Formula  System  Theory  Remark  Removal energy at the easiest site found, with any ligands taken from the surface [eV]
HCl-covered Si(100), 3.4 molecules/nm² adsorbed on the clean p(2×2) buckled-dimer reconstruction  removal of one surface atom as SiCl(g), periodic surface cell, 1.18 nm² in area  r²SCAN+rVV10  not checked against measurements; an upper bound  6.30
germanium (100) surface, initially bare with p(2×2) buckled dimers, with 0.8 × 10¹⁴ O atoms/cm² adsorbed  removal of one surface atom as GeO(g), periodic surface cell, 1.28 nm² in area  rev-vdW-DF2//r²SCAN+rVV10  not checked against measurements; a rebuilt layer, which a real surface needn't reach; an upper bound  2.75